Computed values

crystal, functional, remark, diffusion barrier along [1-10] [eV], lowest activation energy for migration along the boundary minus that in the bulk [eV], "migration barrier in the easiest direction minus the bulk's, plus the segregation energy [eV]"
diffusion of the interstitial B along the (114)[1-10] symmetric tilt grain boundary in C11b MoSi2, r2SCAN meta-GGA, not checked against measurements; a path might leave an antisite behind, 1.64, -0.52, -1.87